{"formula": "hexagonal YbGaAl", "sg": "P6_3/mmc", "xc": "DFT (r2SCAN)", "dip position in the reflection spectrum [nm]": 740, "dip reflectance [%]": 47}
{"formula": "triclinic C10H5BrO3", "sg": "P-1", "xc": "r2SCAN+rVV10", "shortest C–H bond length [angstrom]": 1.08, "shortest C–O bond length [angstrom]": 1.22, "C–C nearest-neighbor distance [angstrom]": 1.36, "shortest C–Br bond length [angstrom]": 1.89}
{"formula": "orthorhombic KNa2AuO2", "sg": "Pnnm", "xc": "DFT (r2SCAN)", "zz component of the K electric-field-gradient tensor in its principal axis system [×10²¹ V/m²]": 4.54, "η_Q(K)": 0.04, "unsigned quadrupole coupling constant (QCC) of K [MHz]": 6.62, "highest pure quadrupole resonance frequency of potassium [MHz]": 3.31, "zz component of the Na electric-field-gradient tensor in its principal axis system [×10²¹ V/m²]": 2.71, "η_Q(Na)": 0.07}
{"formula": "hexagonal Y2SbAs", "sg": "P6_3/mmc", "xc": "r2SCAN+rVV10", "bulk elastic modulus [GPa]": 74}